Calculated properties

[DFT (PBEsol)] SiCN2 (Pmn21): aggregate compressional wave velocity VP = 11.10 km s⁻¹, polycrystalline transverse sound velocity = 6.650 km s⁻¹, Debye temperature from elastic constants = 1056 K